[PBEsol] Al1 Rh6 Si4 in P-6m2: lowest optical-branch frequency at the BZ center (negative for an imaginary mode) = 63.72 1/cm, basal-plane ρ_e-ph at 300 K = 42.33 μΩ-cm, phonon-induced electrical resistivity in the c direction at 300 K = 49.68 μΩ-cm, electron-phonon coupling constant λ = 0.464, electronic MFP λ_e (T = 300 K) = 4.114 nm